## Si(110) with a monolayer of H (one on each outermost Si atom), etch step (*Si)(*SiH)2Si(OH) + H2O2(g) → (*SiH)2Si(OH)2 + *Si(OH) (H2O2 breaking the Si-Si back bond), 1.25 nm² cell
HSE06-D3(BJ)//r2SCAN+rVV10 results
remark: not checked against measurements
reaction energy ΔE_r (product relative to isolated reactants): -4.55 eV

## RhCl(PF₃)₂* + B* → Rh(PF₃)₂* + BCl* on Rh(211)
harmonic transition-state theory on r2SCAN+rVV10//rev-vdW-DF2 results
remark: the same calculation in rev-vdW-DF2 missed its lab check on barriers; the barrier may be far too high, as the path may not begin at the reactant's lowest pose; the path may not begin at the reactant's pose; the slab's lower magnetic state isn't used
300 °C reverse rate constant per site at unit coverages, log10(k/s⁻¹): -0.8

## SiCl₃CH₃* → CH₃* + SiCl₃* on Si-terminated NbSi₂(10-12)
rev-vdW-DF2 results
remark: not checked against measurements
reaction energy at infinite separation of the adsorbed species: -0.59 eV

## the reaction Mo(N(CH3)2)4(g) + 8 SiHCl3(g) → MoSi2(s) + 6 SiCl4(g) + 4 CH3NCH2(g) + 6 H2(g)
r2SCAN+rVV10//rev-vdW-DF2 results
remark: this method missed its lab check, putting depositions too far uphill
electronic energy of reaction: 2.24 eV
reaction Gibbs energy at 200 °C with all gaseous species at partial pressures of 1 bar: -2.47 eV
reaction Gibbs energy at 300 °C with all gaseous species at partial pressures of 1 bar: -3.27 eV
reaction Gibbs energy at 400 °C with all gaseous species at partial pressures of 1 bar: -4.09 eV

## amorphous indium gallium zinc oxide with an atomic ratio of In:Ga:Zn = 3:1:1, O atom (bonded to 2 Ga; 3.86 Å from the defect) at an O vacancy holding two H (charge +2; as one H on metal and a hydroxyl; the missing O was bonded to 3 In and 1 Ga; nearest metals Ga at 1.7 Å, In at 2.3 Å, In at 2.6 Å, In at 2.9 Å and In at 3.3 Å)
HSE06 on r2SCAN geometries results
remark: such values missed their lab check; a learned potential made the glass
¹⁷O quadrupolar coupling constant C_Q: 5.00 MHz

## MnP-type NiSi (space group Pnma), Ge at the Ni position (Ge_Ni)
RPBE results
remark: not checked against measurements
defect relaxation volume: 9.9 Å^3
dE_f/dε for biaxial strain in the (001) plane, tension positive: -160 meV/%
formation energy change per unit tensile strain under [100] uniaxial stress: 11 meV/%

## monoclinic O₂Zr (space group P2₁/c), S at the O position (S_O), on the O site with 3 Zr neighbours at a mean 2.09 Å, net spin 1 μB at charge +1 and 0 μB at charge 0
HSE results
remark: it has rearranged away from the named sites; one charge is never the lowest (negative U)
ε(0/1+) − E_v: 1.61 eV
E_c − ε(0/1+): 3.68 eV

## the gas-phase reaction Ga(triaz) → Ga + triaz, triaz: 1,3-diisopropyltriazenido
PBE0-D3(BJ) results
shortest Ga-N distance to the leaving group in the reactant geometry: 2.150 Å
largest Ga-N separation between the centre and the leaving ligand in the reactant: 2.157 Å
total Wiberg-Mayer bond order to the dissociating ligand: 1.09
net charge on the dissociating ligand in the undissociated reactant from Bader analysis: -0.65 e
unrelaxed electronic dissociation energy: 358 kJ mol⁻¹

## gaseous MoCp(OMe)2⁻, triplet, anion of: (cyclopentadienyl)dimethoxomolybdenum
ωB97X-D3(BJ) results
Hirshfeld charge on Mo: 0.40 e
net Hirshfeld charge on the C₅H₅ ligand: -0.55 e
minimum Hirshfeld fragment charge q(OMe) of one methoxo ligand: -0.45 e
highest Hirshfeld charge on a methoxy ligand: -0.40 e
Hirshfeld N_α − N_β for the Mo atom: 1.55
Hirshfeld spin population on the Cp ligand: 0.24

## 4H-CSi (space group P6₃mc), Cr at an interstitial site (Crᵢ), with the pure elements as reservoirs
HSE results
remark: a lower state may be missing; a hybrid suits this metal reservoir poorly; not checked against measurements
formation energy (E_F = E_g/2): 5.51 eV
favored charge state for the Fermi level at the gap center: 1 e
energy of formation for net charge +3 with the electron chemical potential at the VBM: 2.32 eV
energy of formation for net charge +2 with the electron chemical potential at the VBM: 2.79 eV
energy of formation for net charge +1 with the electron chemical potential at the VBM: 3.94 eV
energy of formation for net charge 0 with the electron chemical potential at the VBM: 6.38 eV

## β-Si3N4 (space group P63/m), vacancy of N next to a vacancy of Si, in its lowest form at each charge
HSE results
remark: not checked against measurements
relaxation volume ΔV_rel of the -1 charge state, Fermi energy at the valence band edge: -7.7 Å^3
trace of the relaxation volume tensor for q = -1, E_F at the CBM: -10.0 Å^3
sensitivity of the defect formation energy to biaxial tensile strain in the (001) plane, charge state -1, electron chemical potential at the VBM: 274 meV/%
dE_f/dε for uniaxial stress ∥ [100] (ε > 0 in tension, q = -1, E_F = E_VBM, min. over orientations): 1 meV/%
max. dE_f/dε over orientations (uniaxial stress ∥ [100], tensile ε > 0, q = -1, E_F = E_VBM): 181 meV/%

## amorphous oxide of In and Ga in the atomic ratio 1:1, O atom (bonded to 1 In and 2 Ga at 1.80 to 2.06 Å), defect-free, quenched sample 4
r2SCAN with semicore states results
remark: such values missed their lab check; a learned potential made the glass
¹⁷O quadrupolar coupling constant C_Q: 5.12 MHz

## O interstitial in low-density amorphous InGaZnO₄ (5.24 g/cm³), at a site where it rests at charge 0 as a peroxide ion, with O bonded to Ga at 1.93 Å, In at 2.14 Å, and O bonded to In at 2.24 Å, Zn at 2.31 Å, In at 2.31 Å
HSE06 (relaxed in HSE06) results
remark: a learned potential made the glass; not checked against measurements, and a related check on crystals missed; one site in one model
E_c − ε(1−/0): 0.54 eV
E_c − ε(2−/1−): 1.06 eV
ε(2−/0) − E_v: 1.69 eV
ε(1−/0) − E_v: 1.95 eV
ε(2−/1−) − E_v: 1.42 eV

## orthorhombic IrZr (space group Cmcm), (110) top surface, current in that plane and perpendicular to [001], single crystal with fully diffuse surfaces
r2SCAN + a Boltzmann size-effect model results
remark: not checked against measurements; its bulk resistivity comes from a calculation that missed its lab check
resistivity at 295 K for a film thickness of 5 nm: 94.6 μΩ cm
resistivity at 295 K for a film thickness of 10 nm: 69.1 μΩ cm
resistivity at 295 K for a film thickness of 20 nm: 54.9 μΩ cm

## cubic CoSi₂ (space group Fm-3m), fluorite-type structure, in uniaxial strain normal to (100), lateral lattice held
GGA-PBEsol results
remark: past the first instability in r2SCAN
true stress at 45% tensile strain: 37.4 GPa
true stress at 48% tensile strain: 37.5 GPa
true stress at 51% tensile strain: 37.4 GPa
true stress at 54% tensile strain: 37.1 GPa
true stress at 57% tensile strain: 36.7 GPa

## bare Ru(0001), reaction Hf(NMe2)4 → C8H23HfN4* + H* (by C-H scission; Hf(NMe2)4 = tetrakis(dimethylamido)hafnium) at a full inhibitor layer of hexamethyldisilazane (bound by SiMe3(NHSiMe3) → Si2C6H18N* + ½ H2; 1.9 per nm²), less one molecule per cell,, 1.57 nm² cell, gas at 10 Pa
transition-state theory on r2SCAN+rVV10 results
remark: not checked against measurements; other bonds change too; with estimated vibrations
log10 of the net rate per site in s⁻¹ at 150 °C, for this reaction in the absence of competing ones: 4.1
log10 of the net rate per site in s⁻¹ at 250 °C, for this reaction in the absence of competing ones: 4.1
log10 of the net rate per site in s⁻¹ at 350 °C, for this reaction in the absence of competing ones: 4.0

## one F atom on free-standing monolayer 1H-MoS2 with O in place of one S of the upper face
rev-vdW-DF2 on r2SCAN+rVV10 geometries results
remark: barely checked against measurements
adsorption energy at the most favorable site (isolated-atom reference, positive if exothermic): 1.72 eV
energy relative to ½ F2 (at its deepest site): -0.55 eV

## the reaction Ta(CO)2* → Ta(CO)* + CO* on Si-terminated TaSi2(10-12)
r2SCAN+rVV10//rev-vdW-DF2 results
remark: this method puts whole depositions too far uphill; the surface itself rearranges
reaction energy at infinite separation of the adsorbed species: -0.28 eV

## Pca21-phase ZrO₂ in which Ge fills adjacent cation planes normal to a in turn, on 12.5% of the cation sites, stress-free, Zr28Ge4O64 cell
r2SCAN+rVV10 results
Bader charge of Ge (average): 2.51 e
Bader charge of Zr (average): 2.69 e
Bader charge of O (average): -1.33 e

## clean Mo(110) surface, surface Mo atom (bonded to 10 Mo, and to N of the adsorbate; 0.1 Å above the adsorbate-free surface's top heavy atom) beside intact adsorbed NMe3, coverage 0.89 per nm²
PBEsol ΔSCF on r2SCAN+rVV10 geometries results
remark: its lab check passed, but had no case like this
binding energy E_b of the molybdenum 3d5/2 level with respect to the Fermi energy after calibration to one experimental line: 227.81 eV
XPS chemical shift of Mo 3d5/2 from the substrate component: -0.09 eV

## cubic HfN (space group Fm-3m), diffusion of interstitial Na
r²SCAN results
QTAIM charge of Na in the ground-state configuration: 0.73 e
magnetic moment of the sodium atom in the minimum-energy configuration: 0.0 μ_B
relaxation volume in the lowest-energy state: 16.6 Å^3
nearest sodium-nitrogen separation in the lowest-energy state: 2.05 Å
nearest sodium-hafnium separation in the lowest-energy state: 2.31 Å

## diamond-cubic Ge (space group Fd-3m), substitutional Ca (Ca_Ge), charge -2, Ca relaxed off the site, like an interstitial beside a vacancy, no free-carrier scattering
r2SCAN + T-matrix and Boltzmann transport results
remark: this method missed its lab check on dopants that give free carriers; rough, as it's largely extrapolated to long waves
lattice thermal conductivity at room temperature for a defect concentration of 1 × 10²¹ cm⁻³: 7.96 W/mK

## rhombohedral LaAlO3 (space group R-3c), C migration by the interstitial mechanism, path: the lowest for long-range travel within one plane, charge +4
GGA-PBEsol results
remark: rough, as the host's stress is far from linear; a rival form or path lies close; depends on the cell's size; not checked against measurements
lowest principal value of the elastic dipole difference, saddle point minus orientation-averaged ground state (positive = expansive): -13.0 eV
ΔP_2 (ΔP_1 ≤ ΔP_2 ≤ ΔP_3), principal values of the saddle-point elastic dipole minus the orientation-averaged ground-state dipole, positive = expansive: 3.3 eV
largest principal value of the saddle-point elastic dipole tensor relative to the orientationally averaged ground-state dipole tensor (positive for lattice expansion): 24.6 eV

## the gas-phase dissociation GeMe2(SiH3) → GeMe2 + SiH3
CCSD(T)//ωB97X-D3(BJ) results
remark: not checked against measurements; a structure keeps a stray imaginary mode
BDE at 0 K: 1.91 eV